Compound; Space group; System; Method; Remark; Result
Ti10PtSb5; I422; neutral Ti-on-Sb antisite (next to 10 Ti), 32-atom cell; r2SCAN; -; density of states within about 0.4 eV of the Fermi level 0.893 states/eV per atom
Fe1 O6 Pb2 Sn1; R3; -; rev-vdW-DF2; -; "density of states within about 0.4 eV of the Fermi level 0.373 states/eV per atom; spin polarisation near the Fermi level -95.48 %; largest spin moment on one atom 1.710 μB"
Sc6P2S3O; P-1; -; r2SCAN; -; density of states within about 0.4 eV of the Fermi level 0.388 states/eV per atom
Pd3Se4; R-3m; neutral Se vacancy (site 2 of 2), 28-atom cell; HSE03; -; density of states within about 0.4 eV of the Fermi level 0.282 states/eV per atom
Bi1 Cu1 Zn1; F-43m; -; r2SCAN; -; density of states within about 0.4 eV of the Fermi level 0.300 states/eV per atom
TaRe3S4Te4; R3m; V substituting for Ta, 1 in 4; HSEsol; -; density of states within about 0.4 eV of the Fermi level 0.278 states/eV per atom
Al1 Hf1 Ir2 Sr1; I-4m2; -; LDA; -; density of states within about 0.4 eV of the Fermi level 0.505 states/eV per atom
Rh1 Ru3; P6₃/mmc; Pt-for-Ru substitution (Pt_Ru), substitution level 1/18; r2SCAN+rVV10; -; density of states within about 0.4 eV of the Fermi level 0.913 states/eV per atom
La2 Rh1 Si3; P6/mmm; neutral Rh monovacancy (V_Rh), 24-atom supercell; PBEsol; -; density of states within about 0.4 eV of the Fermi level 0.484 states/eV per atom
C1 Ge4 Si11; Pm; neutral Si monovacancy (V_Si) (site 6 of 11), 32-atom supercell; r2SCAN+D3(BJ); -; density of states within about 0.4 eV of the Fermi level 0.129 states/eV per atom
Ga5 Mg6 N1; R-3c; Al-for-Ga substitution (Al_Ga) (10-fold site), substitution level 1/10; HSE06; -; density of states within about 0.4 eV of the Fermi level 0.242 states/eV per atom
Al1 Cu1 Ti4; P4/mmm; neutral Cu antisite on the Ti site (Cu_Ti) (next to 4 Al and 8 Ti), 24-atom supercell; PBEsol; doubtful: the average over energy may be far from the value at the Fermi level itself, and can even change the other way; density of states within about 0.4 eV of the Fermi level 0.991 states/eV per atom
Ag4Al7; P1; neutral N interstitial, 33-atom cell; r2SCAN; -; density of states within about 0.4 eV of the Fermi level 0.290 states/eV per atom
Ca5 Ga2 In1; Fmmm; neutral Ca antisite on the Ga site (Ca_Ga), 32-atom supercell; r2SCAN; -; density of states within about 0.4 eV of the Fermi level 0.698 states/eV per atom
RhNi5Cu6; P2/m; -; PBEsol; -; "density of states within about 0.4 eV of the Fermi level 1.484 states/eV per atom; spin polarisation near the Fermi level -12.54 %; largest spin moment on one atom 0.242 μB"
Fe1 Ga1 Ir1; P-62m; neutral Ir antisite on the Ga site (Ir_Ga), 27-atom supercell; PBEsol; -; "density of states within about 0.4 eV of the Fermi level 0.707 states/eV per atom; spin polarisation near the Fermi level -19.44 %; net spin moment of the cell 25.76 μB; largest spin moment on one atom 2.846 μB"
Al1 Pt1 Th1; P31m; neutral Pt monovacancy (V_Pt) (6-fold site), 54-atom supercell; r2SCAN; -; density of states within about 0.4 eV of the Fermi level 0.516 states/eV per atom
Au1 Ge3 Sr2; Fmmm; -; mTASK; -; density of states within about 0.4 eV of the Fermi level 0.157 states/eV per atom
Au2 Pd1 Sn3; R-3c; -; r2SCAN+rVV10; -; density of states within about 0.4 eV of the Fermi level 0.337 states/eV per atom
Fe1 Ga2 Ir2 Mg1 Ti2; P-4m2; neutral Ti antisite on the Ga site (Ti_Ga), 32-atom supercell; r2SCAN; -; "density of states within about 0.4 eV of the Fermi level 0.462 states/eV per atom; spin polarisation near the Fermi level 4.66 %; net spin moment of the cell 6.633 μB; largest spin moment on one atom 2.408 μB"
Cr2 Pd3 Pt5; Pm; -; LDA; not the ground state; "density of states within about 0.4 eV of the Fermi level 1.201 states/eV per atom; largest spin moment on one atom 0.002 μB"
MgScCu2Ga2; P-3m1; neutral Mg-on-Cu antisite, 36-atom cell; HSE06; -; density of states within about 0.4 eV of the Fermi level 0.324 states/eV per atom
Cu4 Nb4 Si4 Ta1; I4/m; neutral Cu monovacancy (V_Cu), 26-atom supercell; LDA; -; density of states within about 0.4 eV of the Fermi level 0.368 states/eV per atom
Ni2 Rh5 Ru1; I4/mmm; -; PBEsol; -; "density of states within about 0.4 eV of the Fermi level 1.521 states/eV per atom; spin polarisation near the Fermi level -0.69 %; largest spin moment on one atom 0.645 μB"